DFT results

ThRuIn (C2/m) | r2SCAN meta-GGA | per-atom electron population of the occupied In(5s) states: 1.1 | EF-referenced center of mass of the occupied In 5s partial DOS: -6.00 eV | per-atom electron population of the occupied In(5p) states: 2.0 | EF-referenced center of mass of the occupied In 5p partial DOS: -2.40 eV
Sc₇Pt₂Se₂ (Imm2) | r2SCAN meta-GGA | orbital-resolved DOS at EF for Sc 3d (eV⁻¹ per Sc atom): 0.92 | orbital-resolved DOS at EF for Pt 5d (eV⁻¹ per Pt atom): 0.12 | orbital-resolved DOS at EF for Se 4p (eV⁻¹ per Se atom): 0.031
La₃FeAlS₇ (P6₃) | r2SCAN meta-GGA | bulk-to-shear modulus ratio: 2.29 | longitudinal elastic wave velocity (vl): 4.66 km s⁻¹ | transverse elastic wave velocity vt: 2.45 km s⁻¹ | average sound speed v_avg: 2.74 km s⁻¹ | T_Debye: 287 K | κL,min: 0.66 W m⁻¹ K⁻¹
Ba2ScUS6 (P21/c) | r²SCAN+rVV10 | EFG Vzz (Ba): -3.95 ×10²¹ V/m² | EFG asymmetry parameter η at the Ba site: 0.88 | absolute value of eQV_zz/h at the barium nucleus: 22.5 MHz | highest nuclear quadrupole resonance frequency of barium: 12.6 MHz | EFG Vzz (Sc): 0.34 ×10²¹ V/m² | EFG asymmetry parameter η at the Sc site: 0.12
SbAsTeSe2 (R3m) | r²SCAN+rVV10 shifted to the HSE06 gap | long-wavelength limit of the optical refractive index n∞: 5.47 | high-frequency dielectric constant: 29.9 | refractive index at a wavelength of 589 nm: 5.69 | zero-frequency electronic birefringence Δn(0): 0.575 | double refraction for 589 nm light: 1.187 | E_onset (direct absorption, α = 1/μm): 0.81 eV
SrZnCo₂F₈ (P2/m) | r²SCAN+U | absolute value of eQV_zz/h at the zinc nucleus: 7.98 MHz | highest nuclear quadrupole resonance frequency of zinc: 2.29 MHz | EFG Vzz (Co): 7.69 ×10²¹ V/m² | EFG asymmetry parameter η at the Co site: 0.97 | absolute value of eQV_zz/h at the cobalt nucleus: 78.1 MHz | highest nuclear quadrupole resonance frequency of cobalt: 15.0 MHz
Cs₃TlMn₂Br₈ (P3̄m1) | HSE06 hybrid DFT | calculated band-gap energy: 4.47 eV
Sr₃MnSn₂O₉ (P3̄m1) | r²SCAN+U | me* (∥ ab): 0.60 m_0 | effective electron mass in the c direction: 0.66 m_0
CoAsS (P2₁3) | r²SCAN shifted to the HSE06 gap | direct-transition absorption coefficient α(589 nm): 1.4 per μm | ideal solar cell efficiency for a 0.5 μm thick absorber with direct absorption only: 16.6 %
NaTl₂BiF₆ (P2₁/c) | r2SCAN meta-GGA | mean Bader charge on sodium atoms: 0.91 e | mean Bader charge on thallium atoms: 0.87 e | mean Bader charge on bismuth atoms: 2.20 e | mean Bader charge on fluorine atoms: -0.81 e
BaPt₄B (P6/mmm) | r2SCAN meta-GGA | DOS at the Fermi level: 0.38 per eV per atom
Rb₂LaPuO₆ (Fm3̄m) | r2SCAN meta-GGA | hull distance: 0.0 meV atom⁻¹ | cohesive energy (E_coh): 5.26 eV per atom | calculated density: 6.31 g/cm^3 | SOC-corrected formation energy: -2.757 eV per atom
CaMg₂Cu₂Ge₂ (R3̄m) | r2SCAN meta-GGA | spectral extent of optical hyperbolicity: 0.12 eV | ⟨ε2^inter⟩ (800–2500 nm): 4.2
Sr₂SnSe₂S₂ (P2₁/m) | r²SCAN+rVV10 | VB1–VB2 splitting: 0.55 eV
V₅Al₂H₂ (C2/m) | r2SCAN meta-GGA | ΔHf: -0.25 eV per atom
Nb₄SnB₂P (P6̄m2) | r2SCAN meta-GGA | bulk modulus B0: 182 GPa
La3Zn3Ga2 (Cmcm) | r2SCAN meta-GGA | 450 nm reflectance: 58 % | 550 nm reflectance: 59 % | 633 nm reflectance: 57 % | 650 nm reflectance: 57 %
Pd₆PtZn₅ (Immm) | r2SCAN meta-GGA | product of resistivity and electron mean free path along the least favourable axis: 18.3 ×10⁻¹⁶ Ω m²
NpO2(CO3) (Imm2) | r²SCAN+rVV10 | hull distance: 0.0 meV atom⁻¹ | cohesive energy (E_coh): 6.18 eV per atom | calculated density: 5.92 g/cm^3 | SOC-corrected formation energy: -2.355 eV per atom
Hf₂Zn₂Sn (Cmmm) | r2SCAN meta-GGA | real relative permittivity (n² − k²) at 633 nm: -0.30 | ε2 at 633 nm: 24
Hf2Rh3Pd3 (Pmmm) | r2SCAN meta-GGA | shear elastic modulus: 101 GPa | Young modulus: 261 GPa | Poisson's ratio σ: 0.30 | calculated density: 13.3 g/cm^3 | bulk modulus −V(∂P/∂V): 213 GPa | universal anisotropic index: 0.46
La2GaSi3 (Pmm2) | r2SCAN meta-GGA | volume-normalised absorption cross-section of a small spherical particle in water over 400–700 nm: 20 μm²/μm³ | volume-normalised absorption cross-section of a small spherical particle in water over 700–1350 nm: 4.6 μm²/μm³
Ti₂Ta₄Nb₅ (P1̄) | r2SCAN meta-GGA | real relative permittivity (n² − k²) at 633 nm: -4.7 | ε2 at 633 nm: 12
Mn₃Ta₂S₈ (Pbam) | r2SCAN meta-GGA | volume: 20.3 Å^3/atom